First-principles data

crystal; symmetry; case; theory; CBM depth below vacuum [eV]
ordered AlP₀.₂₅As₀.₇₅(11-20) surface; P3m1; 9.9 Å thick film; HISS; 3.65
CaSn2Br6; C2/m; sheet, 3 layers; r2SCAN-L; 3.92